Relaxed structures from a DFT study of interstitial C near the interface of Al2O3 on 4H-SiC(0001)

They can include metastable forms and reference structures, such as a clean host or a free molecule. Learned potentials proposed many of the starting structures, and made any amorphous part.

A periodic cell (Al50C76H4O81Si75, charge -1, net moment 1 μB), relaxed in r2SCAN:
286
Lattice="11.0974 0 0 -0.4268 11.0892 0 0.2194 0.2714 24.2736" pbc="T T T"
C 8.194 0.793 0.107
C 5.64 9.63 0.099
C 10.333 3.065 0.225
C 7.316 3.734 0.217
C 4.283 4.424 0.174
C 6.492 6.645 0.22
C 3.44 7.494 0.218
C 0.445 8.185 0.181
C 8.701 8.903 0.243
C 2.598 10.457 0.234
C 0.065 0.09 0.262
C 5.179 1.503 0.308
C 2.218 2.322 0.383
C 1.296 5.214 0.355
C 9.464 5.965 0.429
Si 6.503 0.259 0.785
Si 8.615 2.51 0.794
Si 5.608 3.256 0.845
Si 4.742 6.179 0.759
Si 1.709 6.989 0.831
Si 6.914 8.395 0.769
Si 3.983 9.204 0.79
Si 0.867 9.887 0.841
Si 9.014 10.675 0.848
Si 0.465 1.824 0.899
Si 7.734 5.438 0.908
Si 3.494 1.049 0.975
Si 2.64 4.044 1.013
Si 9.93 7.686 0.989
Si 10.713 4.726 1.054
C 4.005 9.229 2.601
C 6.49 0.299 2.704
C 8.608 2.514 2.723
C 4.733 6.222 2.702
C 1.743 6.96 2.718
C 6.933 8.432 2.692
C 0.902 9.903 2.714
C 9.032 10.66 2.744
C 3.469 1.042 2.822
C 0.503 1.78 2.792
C 5.6 3.258 2.751
C 7.732 5.46 2.792
C 9.891 7.691 2.844
C 2.619 4.03 2.859
C 10.723 4.725 2.883
Si 2.311 8.721 3.193
Si 5.196 7.952 3.329
Si 1.766 0.495 3.43
Si 9.874 1.29 3.396
Si 6.901 2.022 3.36
Si 3.904 2.777 3.436
Si 8.999 4.223 3.434
Si 6.01 4.991 3.387
Si 3.032 5.798 3.43
Si 8.171 7.195 3.404
Si 10.309 9.427 3.413
Si 7.324 10.159 3.367
Si 4.357 10.897 3.382
Si 0.913 3.493 3.467
Si 0.076 6.469 3.461
C 2.716 8.837 4.849
C 1.738 0.502 5.331
C 9.859 1.294 5.303
C 6.895 2.046 5.273
C 3.886 2.756 5.322
C 0.901 3.483 5.348
C 8.979 4.216 5.323
C 6 4.988 5.288
C 3.015 5.747 5.336
C -0.016 6.373 5.341
C 8.18 7.183 5.298
C 5.303 7.927 5.253
C 10.182 9.444 5.306
C 7.292 10.169 5.277
C 4.412 10.972 5.281
C 1.645 8.508 5.689
Si 4.099 9.223 5.845
Si 6.488 0.339 5.913
Si 3.469 1.006 5.918
Si 8.571 2.514 5.933
Si 5.601 3.261 5.916
Si 2.612 3.994 5.949
Si 7.714 5.473 5.922
Si 4.743 6.249 5.917
Si 9.861 7.683 5.928
Si 6.938 8.427 5.918
Si 8.96 10.671 5.927
Si 0.471 1.761 5.951
Si 10.676 4.683 5.956
Si 1.635 6.793 6.079
Si 0.709 9.953 6.053
C 6.439 0.294 7.807
C 3.455 1.027 7.809
C 0.462 1.768 7.846
C 8.557 2.508 7.832
C 5.599 3.261 7.811
C 2.603 3.98 7.843
C 7.723 5.479 7.812
C 4.74 6.218 7.815
C 9.857 7.697 7.818
C 6.874 8.432 7.815
C 3.872 9.16 7.768
C 8.985 10.662 7.828
C 10.697 4.71 7.851
C 1.722 6.873 7.941
C 0.843 9.929 7.923
Si 5.163 1.53 8.426
Si 4.315 4.489 8.444
Si 3.446 7.434 8.445
Si 5.581 9.652 8.448
Si 2.59 10.398 8.44
Si 8.121 0.783 8.46
Si 2.182 2.254 8.457
Si 10.264 2.989 8.462
Si 7.298 3.77 8.461
Si 1.307 5.171 8.524
Si 9.427 5.975 8.456
Si 6.449 6.705 8.457
Si 0.455 8.162 8.492
Si 8.571 8.929 8.456
Si 10.684 11.148 8.504
C 5.161 1.544 10.304
C 10.252 2.978 10.349
C 4.312 4.48 10.347
C 9.442 5.994 10.335
C 8.561 8.933 10.34
C 8.099 0.777 10.359
C 2.186 2.262 10.373
C 7.305 3.792 10.383
C 1.308 5.172 10.418
C 6.452 6.697 10.351
C 3.441 7.435 10.357
C 0.464 8.153 10.387
C 5.567 9.646 10.366
C 2.598 10.409 10.361
C 10.696 11.125 10.382
Si 0.461 1.764 10.942
Si 8.533 2.498 10.916
Si 5.605 3.259 10.931
Si 8.971 10.652 10.944
Si 6.385 0.286 10.985
Si 3.476 1.049 10.965
Si 2.613 3.982 10.969
Si 10.669 4.716 10.974
Si 7.768 5.536 11.046
Si 4.747 6.213 10.951
Si 1.738 6.903 10.981
Si 9.84 7.714 10.986
Si 6.856 8.417 11.005
Si 3.861 9.152 10.963
Si 0.891 9.879 10.971
H 0.512 1.747 12.416
H 4.711 6.185 12.445
O 6.166 0.331 12.619
O 3.623 1.138 12.648
O 8.41 2.447 12.581
O 5.594 3.186 12.607
O 10.557 4.676 12.558
O 9.728 7.892 12.643
O 6.889 8.285 12.608
O 3.738 9.24 12.623
O 0.885 9.691 12.623
O 9.035 10.725 12.581
O 2.769 4 12.651
O 7.98 5.699 12.684
O 1.834 6.86 12.651
Al 4.239 10.815 13.48
Al 3.998 2.894 13.573
Al 8.094 7.431 13.57
Al 9.327 4.116 13.676
Al 2.008 8.489 13.682
Al 10.151 9.437 13.71
Al 9.549 1.051 13.766
Al 6.888 2.367 13.764
Al 2.554 5.436 13.929
O 10.306 2.63 14.144
O 10.476 11.131 14.418
O 7.947 1.036 14.62
O 5.13 1.951 14.648
O 7.718 3.776 14.611
O 8.68 8.916 14.634
O 2.713 10.151 14.61
O 3.932 4.404 14.737
O 2.882 7.099 14.739
O 0.462 8.757 14.787
O 2.031 1.704 14.866
Al 1.095 11.073 14.861
Al 0.698 2.824 15.043
O 1.259 4.572 14.957
O 9.749 5.236 15.068
O 5.154 10.451 15.137
O 7.603 6.826 15.25
Al 7.923 5.145 15.746
Al 6.677 11.18 15.787
Al 0.132 5.511 15.977
Al 3.826 9.619 16.073
Al 8.134 8.387 16.235
Al 4.734 1.393 16.259
Al 4.438 4.413 16.421
Al 2.844 7.175 16.495
O 10.956 2.412 16.621
O 0.979 6.9 16.638
Al 0.371 8.626 16.612
O 0.589 10.694 16.61
O 6.227 4.397 16.765
O 4.533 8.007 16.834
O 6.392 1.388 16.899
O 2.317 8.896 16.861
O 7.363 10.019 16.904
O 3.475 11.129 17.028
O 4.049 2.793 17.139
O 9.698 8.46 17.155
O 8.873 5.078 17.33
O 3.252 5.547 17.27
Al 0.229 0.965 17.549
O 0.337 4.721 17.633
Al 6.841 2.956 17.699
Al 10.029 3.587 17.739
O 7.281 7.45 17.727
Al 1.917 10.466 17.852
O 8.524 2.636 18.07
Al 5.617 7.78 18.229
O 1.843 1.13 18.355
Al 1.87 5.19 18.41
Al 8.637 6.489 18.373
O 9.651 11.237 18.519
Al 3.276 2.139 18.585
O 0.583 9.07 18.601
Al 7.123 10.316 18.687
O 5.538 9.496 18.881
Al 9.904 9.082 18.979
O 10.63 2.626 19.207
O 2.374 3.581 19.197
Al 9.145 1.472 19.382
O 6.159 3.47 19.361
O 9.829 7.24 19.426
O 2.668 10.05 19.368
O 7.37 0.822 19.536
O 4.601 1.204 19.468
O 5.353 6.465 19.534
O 8.188 9.292 19.601
O 1.691 6.451 19.681
Al 4.3 10.483 19.66
O 8.129 5.517 19.775
Al 1.787 8.422 19.816
Al 6.467 5.126 19.958
Al 1.003 2.851 20.093
Al 5.914 2.059 20.46
O 3.418 8.162 20.537
Al 9.437 6.279 20.929
O 10.221 9.73 20.901
O 1.522 1.382 21.007
Al 4.415 6.92 21.102
O 9.625 1.192 21.172
O 0.663 4.184 21.169
Al 1.503 5.806 21.428
Al 8.551 9.192 21.397
O 4.538 10.342 21.419
Al 11.156 0.283 21.464
O 1.376 9.048 21.505
O 4.418 2.57 21.594
O 3.418 5.473 21.595
O 11.024 6.83 21.735
O 8.302 7.404 21.717
O 7.207 2.346 21.786
O 6.452 5.154 21.791
O 5.76 7.899 21.836
O 7.316 10.386 21.918
O 9.252 4.684 22.017
Al 3.038 9.341 22.006
Al 2.971 1.459 22.11
Al 8.287 0.962 22.373
Al 5.808 9.625 22.434
Al 7.658 3.96 22.53
Al 0.02 8.491 22.538
Al 3.933 4.072 22.624
Al 6.899 6.797 22.572
Al 10.848 4.183 22.736
O 3.516 7.986 23.041
O 2.732 10.966 22.975
O 0.367 0.443 23.112
O 9.408 9.165 23.095
O 2.602 2.821 23.175
O 1.238 5.225 23.202
H 5.363 1.771 23.488
H 9.733 6.28 23.615

A periodic cell (Al50C76H4O81Si75, charge -1, net moment 1 μB), relaxed in r2SCAN:
286
Lattice="11.0974 0 0 -0.4268 11.0892 0 0.2194 0.2714 24.2736" pbc="T T T"
C 8.183 0.787 0.117
C 10.33 3.067 0.225
C 7.319 3.733 0.211
C 4.282 4.43 0.177
C 6.487 6.641 0.226
C 0.434 8.185 0.201
C 5.609 9.618 0.163
C 2.619 10.483 0.196
C 0.056 0.071 0.298
C 5.183 1.516 0.294
C 3.434 7.509 0.269
C 8.681 8.897 0.255
C 2.214 2.328 0.37
C 1.294 5.228 0.38
C 9.461 5.967 0.43
Si 6.486 0.261 0.797
Si 8.611 2.506 0.799
Si 5.612 3.262 0.844
Si 4.74 6.18 0.772
Si 6.9 8.385 0.796
Si 0.938 9.892 0.784
Si 0.461 1.821 0.887
Si 7.731 5.431 0.908
Si 1.706 7.009 0.87
Si 3.951 9.201 0.887
Si 8.989 10.66 0.863
Si 3.501 1.07 0.967
Si 2.636 4.044 1.005
Si 9.909 7.691 1
Si 10.707 4.731 1.063
C 1.384 10.004 2.549
C 6.439 0.306 2.715
C 8.606 2.502 2.732
C 5.614 3.27 2.748
C 4.734 6.207 2.71
C 6.922 8.407 2.72
C 8.9 10.661 2.747
C 3.525 1.112 2.809
C 0.489 1.769 2.773
C 2.613 4.017 2.849
C 7.715 5.431 2.79
C 1.749 6.973 2.771
C 9.815 7.642 2.846
C 4.017 9.175 2.758
C 10.718 4.736 2.892
Si 1.824 0.593 3.423
Si 9.863 1.257 3.409
Si 6.89 2.02 3.369
Si 3.934 2.803 3.438
Si 8.995 4.213 3.44
Si 6.01 4.975 3.394
Si 3.036 5.751 3.42
Si 8.127 7.139 3.42
Si 5.226 7.918 3.365
Si 2.336 8.667 3.385
Si 7.235 10.161 3.383
Si 4.339 10.914 3.408
Si 0.902 3.491 3.464
Si 0.051 6.491 3.482
Si 9.908 9.341 3.585
C 0.448 9.868 3.62
C 1.786 0.619 5.313
C 9.852 1.266 5.312
C 6.868 2.018 5.283
C 3.9 2.777 5.322
C 0.892 3.505 5.339
C 8.992 4.226 5.329
C 6 4.975 5.296
C 3.027 5.726 5.312
C 8.111 7.158 5.316
C 5.171 7.927 5.278
C 2.234 8.652 5.276
C 7.239 10.155 5.291
C 4.299 10.903 5.303
C 0.033 6.476 5.357
C 10.052 9.358 5.459
Si 0.813 9.897 5.589
Si 6.417 0.298 5.926
Si 3.459 1.052 5.946
Si 0.474 1.769 5.941
Si 8.569 2.501 5.936
Si 5.598 3.258 5.93
Si 2.607 3.999 5.94
Si 7.699 5.453 5.941
Si 4.734 6.216 5.93
Si 1.756 6.969 5.942
Si 6.855 8.421 5.933
Si 3.89 9.168 5.93
Si 10.706 4.736 5.953
Si 9.792 7.655 6.006
Si 8.918 10.653 5.993
C 0.877 9.89 7.742
C 6.424 0.293 7.819
C 3.453 1.039 7.825
C 0.463 1.766 7.826
C 8.554 2.51 7.832
C 5.596 3.258 7.822
C 2.601 3.994 7.829
C 10.701 4.724 7.84
C 7.716 5.47 7.828
C 4.734 6.215 7.825
C 1.745 6.946 7.829
C 6.853 8.427 7.827
C 3.877 9.169 7.825
C 9.834 7.669 7.864
C 8.961 10.665 7.861
Si 5.155 1.53 8.443
Si 2.174 2.264 8.449
Si 10.271 2.987 8.446
Si 4.311 4.487 8.448
Si 0.46 8.194 8.43
Si 2.557 10.394 8.416
Si 10.72 11.102 8.412
Si 8.113 0.789 8.473
Si 7.294 3.766 8.471
Si 1.315 5.221 8.46
Si 9.421 5.963 8.48
Si 6.443 6.699 8.472
Si 3.448 7.446 8.455
Si 8.556 8.922 8.466
Si 5.575 9.658 8.473
C 5.159 1.545 10.316
C 10.255 2.978 10.333
C 4.311 4.481 10.348
C 9.439 5.982 10.348
C 0.467 8.157 10.348
C 8.552 8.928 10.345
C 10.71 11.106 10.316
C 8.096 0.78 10.367
C 2.18 2.273 10.365
C 7.304 3.788 10.39
C 1.314 5.199 10.371
C 6.45 6.694 10.366
C 3.44 7.436 10.359
C 5.568 9.649 10.387
C 2.588 10.415 10.351
Si 0.458 1.746 10.905
Si 8.539 2.499 10.914
Si 5.603 3.259 10.936
Si 0.889 9.876 10.947
Si 8.985 10.651 10.916
Si 6.386 0.29 10.998
Si 3.467 1.053 10.959
Si 2.607 3.994 10.952
Si 10.68 4.715 10.959
Si 4.742 6.213 10.958
Si 1.733 6.916 10.966
Si 9.847 7.713 10.97
Si 6.856 8.415 11.021
Si 3.852 9.161 10.957
Si 7.77 5.529 11.057
H 0.485 1.698 12.382
O 10.588 4.658 12.546
H 4.7 6.183 12.452
O 6.165 0.346 12.634
O 3.613 1.145 12.644
O 8.425 2.454 12.581
O 5.593 3.191 12.612
O 2.758 4.01 12.639
O 1.822 6.866 12.637
O 9.742 7.89 12.63
O 6.896 8.275 12.623
O 3.723 9.249 12.62
O 0.872 9.688 12.604
O 9.071 10.735 12.556
O 7.999 5.684 12.695
Al 4.231 10.827 13.484
Al 3.993 2.894 13.567
Al 8.116 7.428 13.569
Al 9.337 4.116 13.66
Al 2.011 8.492 13.663
Al 10.167 9.443 13.687
Al 9.561 1.054 13.755
Al 6.892 2.36 13.76
Al 2.546 5.433 13.919
O 10.312 2.631 14.149
O 10.478 11.132 14.422
O 7.956 1.03 14.612
O 5.122 1.943 14.646
O 7.724 3.767 14.611
O 8.703 8.914 14.625
O 2.716 10.157 14.611
O 3.924 4.397 14.732
O 2.878 7.094 14.728
O 0.475 8.768 14.777
O 2.032 1.697 14.878
Al 1.095 11.066 14.865
O 1.26 4.566 14.961
Al 0.701 2.819 15.051
O 9.753 5.24 15.054
O 5.155 10.451 15.141
O 7.617 6.829 15.25
Al 7.933 5.143 15.732
Al 6.681 11.179 15.781
Al 0.131 5.506 15.974
Al 3.827 9.616 16.07
Al 8.151 8.391 16.226
Al 4.733 1.385 16.258
Al 4.433 4.404 16.416
Al 2.84 7.168 16.485
O 10.964 2.404 16.637
O 0.974 6.9 16.629
Al 0.376 8.628 16.6
O 0.594 10.681 16.615
O 6.221 4.394 16.761
O 4.534 7.998 16.822
O 6.394 1.385 16.896
O 2.318 8.888 16.858
O 7.375 10.02 16.899
O 3.477 11.122 17.036
O 4.045 2.785 17.141
O 9.709 8.469 17.155
O 8.874 5.066 17.321
O 3.247 5.542 17.268
Al 0.235 0.948 17.549
O 0.335 4.72 17.635
Al 6.847 2.955 17.686
Al 10.031 3.579 17.747
O 7.294 7.45 17.722
Al 1.922 10.45 17.862
O 8.527 2.624 18.072
Al 5.628 7.775 18.206
O 1.843 1.111 18.37
Al 1.868 5.184 18.411
Al 8.641 6.477 18.365
O 9.659 11.238 18.534
Al 3.272 2.13 18.586
O 0.589 9.073 18.62
Al 7.131 10.311 18.683
O 5.547 9.485 18.865
Al 9.908 9.071 18.984
O 10.618 2.642 19.237
O 2.368 3.571 19.201
Al 9.149 1.47 19.395
O 6.168 3.461 19.352
O 9.829 7.234 19.419
O 2.692 10.022 19.367
O 7.37 0.812 19.546
O 4.598 1.198 19.477
O 5.364 6.457 19.517
O 8.194 9.296 19.609
O 1.692 6.446 19.683
Al 4.319 10.476 19.656
O 8.138 5.505 19.768
Al 1.788 8.422 19.835
Al 6.477 5.114 19.949
Al 0.999 2.854 20.113
Al 5.927 2.052 20.452
O 3.401 8.135 20.579
Al 9.441 6.279 20.925
O 10.22 9.705 20.929
O 1.517 1.383 21.03
Al 4.435 6.899 21.07
O 9.627 1.166 21.191
O 0.679 4.192 21.19
Al 1.511 5.818 21.435
Al 8.537 9.182 21.409
O 4.569 10.309 21.403
Al 11.163 0.265 21.481
O 1.384 9.076 21.527
O 4.435 2.588 21.585
O 3.426 5.48 21.601
O 11.027 6.842 21.73
O 8.291 7.391 21.707
O 7.217 2.338 21.782
O 6.453 5.142 21.785
O 5.748 7.875 21.852
O 9.257 4.688 22.015
Al 3.057 9.344 22.016
O 7.3 10.363 21.958
Al 3.001 1.476 22.094
Al 8.278 0.945 22.384
Al 7.667 3.952 22.525
Al 0.01 8.508 22.54
Al 5.788 9.599 22.479
Al 3.948 4.079 22.623
Al 6.898 6.78 22.576
Al 10.851 4.206 22.747
O 2.831 10.999 22.95
O 0.375 0.341 23.136
O 3.529 8.043 23.108
O 9.382 9.137 23.11
O 2.608 2.832 23.163
O 1.234 5.262 23.221
H 5.388 1.787 23.474
H 9.729 6.281 23.616

A periodic cell (Al50C76H4O81Si75), relaxed in r2SCAN:
286
Lattice="11.0974 0 0 -0.4268 11.0892 0 0.2194 0.2714 24.2736" pbc="T T T"
C 8.162 0.814 0.107
C 5.596 9.638 0.146
C 0.026 0.131 0.23
C 10.31 3.103 0.229
C 7.298 3.754 0.211
C 4.27 4.442 0.173
C 6.477 6.661 0.219
C 3.427 7.516 0.249
C 0.428 8.208 0.172
C 8.678 8.926 0.245
C 2.574 10.481 0.244
C 5.158 1.522 0.306
C 2.199 2.346 0.374
C 1.283 5.245 0.373
C 9.449 5.989 0.426
Si 6.474 0.275 0.79
Si 8.593 2.534 0.79
Si 5.594 3.273 0.839
Si 4.733 6.191 0.76
Si 1.7 7.026 0.844
Si 6.895 8.408 0.773
Si 3.94 9.212 0.85
Si 0.824 9.934 0.782
Si 8.983 10.702 0.836
Si 0.439 1.86 0.88
Si 7.721 5.455 0.901
Si 3.474 1.073 0.969
Si 2.626 4.064 1.003
Si 9.913 7.708 0.978
Si 10.697 4.759 1.061
C 0.82 10 2.63
C 6.452 0.304 2.715
C 8.586 2.538 2.725
C 5.589 3.267 2.748
C 4.735 6.222 2.708
C 6.919 8.442 2.696
C 3.931 9.206 2.716
C 8.991 10.69 2.735
C 3.454 1.053 2.82
C 0.468 1.834 2.773
C 7.727 5.475 2.79
C 1.764 7.023 2.758
C 9.887 7.715 2.838
C 2.608 4.042 2.851
C 10.72 4.777 2.896
Si 2.164 8.846 3.188
Si 5.209 7.937 3.34
Si 1.721 0.571 3.387
Si 9.849 1.316 3.388
Si 6.88 2.029 3.361
Si 3.898 2.785 3.433
Si 8.997 4.248 3.435
Si 6.015 4.989 3.39
Si 3.04 5.786 3.424
Si 8.171 7.204 3.404
Si 10.263 9.463 3.384
Si 7.297 10.17 3.365
Si 4.329 10.898 3.405
Si 0.899 3.532 3.462
Si 0.092 6.521 3.478
C 1.87 9.126 4.911
C 5.339 7.871 5.249
C 1.695 0.597 5.289
C 9.84 1.307 5.295
C 6.872 2.014 5.276
C 3.895 2.723 5.319
C 0.901 3.522 5.342
C 9.011 4.24 5.326
C 6.032 4.958 5.292
C 3.073 5.676 5.329
C 8.211 7.176 5.3
C 10.141 9.461 5.284
C 7.268 10.158 5.273
C 4.322 10.849 5.301
C 0.1 6.489 5.372
C 2.597 8.293 5.677
Si 6.442 0.294 5.916
Si 3.441 0.985 5.918
Si 0.441 1.81 5.94
Si 8.564 2.521 5.932
Si 5.604 3.239 5.924
Si 7.735 5.468 5.931
Si 4.785 6.194 5.93
Si 9.88 7.708 5.939
Si 6.964 8.411 5.92
Si 0.674 10.011 5.895
Si 8.931 10.684 5.923
Si 2.626 3.955 5.951
Si 10.716 4.744 5.964
Si 4.165 9.093 5.97
Si 1.782 6.771 6.146
C 6.445 0.279 7.808
C 3.458 1.007 7.802
C 0.471 1.759 7.826
C 8.564 2.505 7.824
C 5.607 3.245 7.815
C 2.615 3.964 7.843
C 7.737 5.468 7.817
C 4.758 6.199 7.826
C 9.869 7.688 7.819
C 6.893 8.418 7.818
C 0.896 9.864 7.776
C 8.993 10.65 7.813
C 10.715 4.711 7.851
C 3.937 9.139 7.859
C 1.754 6.854 7.977
Si 5.17 1.514 8.43
Si 2.614 10.373 8.425
Si 10.716 11.11 8.438
Si 8.135 0.779 8.454
Si 2.191 2.238 8.454
Si 10.273 2.98 8.456
Si 7.306 3.76 8.468
Si 4.327 4.468 8.457
Si 1.32 5.15 8.542
Si 9.44 5.967 8.464
Si 6.468 6.691 8.472
Si 3.483 7.411 8.501
Si 0.472 8.141 8.474
Si 8.587 8.917 8.457
Si 5.628 9.647 8.495
C 8.119 0.766 10.348
C 5.173 1.527 10.303
C 10.267 2.963 10.338
C 9.458 5.98 10.336
C 8.578 8.919 10.335
C 2.609 10.387 10.343
C 10.729 11.091 10.321
C 2.198 2.246 10.365
C 7.316 3.778 10.386
C 4.324 4.465 10.355
C 1.324 5.156 10.426
C 6.468 6.685 10.361
C 3.467 7.415 10.393
C 0.484 8.14 10.367
C 5.598 9.639 10.396
Si 0.474 1.734 10.914
Si 8.55 2.485 10.914
Si 5.615 3.242 10.94
Si 8.998 10.638 10.921
Si 6.409 0.282 10.997
Si 3.486 1.03 10.959
Si 2.625 3.964 10.978
Si 10.683 4.699 10.978
Si 4.771 6.191 10.978
Si 1.754 6.889 10.99
Si 9.86 7.702 10.982
Si 6.88 8.403 11.021
Si 3.882 9.144 10.975
Si 0.911 9.858 10.961
Si 7.786 5.521 11.054
H 0.505 1.682 12.388
H 4.747 6.151 12.47
O 6.19 0.355 12.63
O 3.625 1.119 12.636
O 8.425 2.431 12.574
O 5.595 3.169 12.612
O 10.565 4.655 12.558
O 9.751 7.879 12.635
O 6.913 8.27 12.619
O 3.758 9.252 12.626
O 0.895 9.674 12.608
O 9.076 10.724 12.555
O 2.771 3.983 12.655
O 8 5.683 12.687
O 1.834 6.852 12.655
Al 4.255 10.826 13.494
Al 3.989 2.874 13.584
Al 8.119 7.416 13.577
Al 9.334 4.099 13.678
Al 2.011 8.481 13.69
Al 10.175 9.425 13.705
Al 9.568 1.038 13.761
Al 6.897 2.336 13.754
Al 2.56 5.425 13.939
O 10.322 2.616 14.139
O 10.499 11.121 14.408
O 7.965 1.016 14.614
O 5.118 1.909 14.641
O 7.722 3.754 14.606
O 8.701 8.907 14.627
O 2.717 10.15 14.61
O 3.936 4.389 14.74
O 2.89 7.091 14.738
O 0.471 8.736 14.781
O 2.05 1.716 14.856
Al 1.114 11.085 14.864
Al 0.706 2.825 15.046
O 1.263 4.57 14.96
O 9.752 5.222 15.066
O 5.168 10.427 15.132
O 7.617 6.818 15.251
Al 7.921 5.131 15.741
Al 6.682 11.171 15.783
Al 0.133 5.509 15.976
Al 3.835 9.611 16.069
Al 8.144 8.385 16.229
Al 4.735 1.391 16.268
Al 4.441 4.411 16.424
Al 2.849 7.171 16.495
O 10.966 2.405 16.624
O 0.985 6.894 16.643
Al 0.378 8.622 16.609
O 0.599 10.691 16.603
O 6.231 4.394 16.757
O 4.537 8.002 16.828
O 6.397 1.384 16.891
O 2.32 8.89 16.858
O 7.37 10.015 16.905
O 3.484 11.12 17.026
O 4.053 2.792 17.145
O 9.705 8.463 17.151
O 8.87 5.068 17.327
O 3.255 5.545 17.271
Al 0.238 0.957 17.547
O 0.334 4.719 17.632
Al 6.846 2.952 17.688
Al 10.03 3.582 17.737
O 7.289 7.452 17.723
Al 1.926 10.462 17.849
O 8.527 2.624 18.058
Al 5.625 7.782 18.214
O 1.85 1.123 18.351
Al 1.865 5.197 18.404
Al 8.638 6.482 18.364
O 9.665 11.236 18.529
Al 3.27 2.145 18.59
O 0.581 9.075 18.605
Al 7.115 10.317 18.683
O 5.536 9.491 18.883
Al 9.899 9.08 18.971
O 10.621 2.638 19.22
O 2.367 3.587 19.199
Al 9.14 1.472 19.374
O 6.162 3.469 19.35
O 9.821 7.245 19.42
O 2.677 10.036 19.363
O 7.358 0.823 19.536
O 4.594 1.206 19.472
O 5.355 6.464 19.518
O 8.187 9.308 19.606
O 1.688 6.456 19.679
Al 4.302 10.485 19.661
O 8.127 5.518 19.772
Al 1.785 8.428 19.817
Al 6.467 5.123 19.945
Al 0.996 2.867 20.1
Al 5.915 2.059 20.449
O 3.401 8.154 20.567
Al 9.427 6.289 20.922
O 10.215 9.716 20.927
O 1.52 1.388 21
Al 4.424 6.911 21.066
O 9.599 1.178 21.157
O 0.668 4.196 21.187
Al 11.142 0.291 21.44
Al 1.503 5.823 21.425
Al 8.527 9.201 21.4
O 4.525 10.346 21.424
O 1.371 9.069 21.509
O 4.416 2.582 21.591
O 3.416 5.488 21.598
O 11.015 6.839 21.729
O 8.292 7.411 21.718
O 7.198 2.353 21.784
O 6.439 5.159 21.783
O 5.742 7.897 21.84
O 7.285 10.38 21.949
O 9.242 4.698 22.018
Al 3.031 9.348 22.011
Al 2.971 1.471 22.1
Al 8.268 0.964 22.366
Al 7.649 3.968 22.52
Al -0.005 8.509 22.51
Al 5.771 9.618 22.461
Al 3.934 4.083 22.614
Al 6.887 6.799 22.565
Al 10.838 4.217 22.739
O 2.733 10.982 22.988
O 0.303 0.521 23.089
O 3.526 8.042 23.088
O 9.385 9.179 23.104
O 2.6 2.834 23.171
O 1.229 5.267 23.218
H 5.352 1.786 23.485
H 9.721 6.299 23.612
